formula	space group	method	remark	result
SrO3	Aea2, orthorhombic	r2SCAN	signs depend on the cell's orientation	r33^el 1.84 pm/V; r51^el -0.28 pm/V; r42^el -0.83 pm/V; r23^el -0.76 pm/V; r13^el -0.27 pm/V
BaSrMgSbP	Cmc21	r²SCAN and r²SCAN+rVV10	signs depend on the cell's orientation	r33^el 1.85 pm/V; r42^el -0.02 pm/V; r13^el -0.03 pm/V; r51^el -0.03 pm/V; r23^el -0.02 pm/V